Computed values

| compound | symmetry | theory | volume-specific absorption cross-section σ_abs/V of a small sphere in H₂O (400–700 nm) [μm²/μm³] | volume-specific absorption cross-section σ_abs/V of a small sphere in H₂O (700–1350 nm) [μm²/μm³] |
|---|---|---|---|---|
| PuNi₅ intermetallic | P6/mmm, #191 | DFT (r2SCAN) | 14 | 3.9 |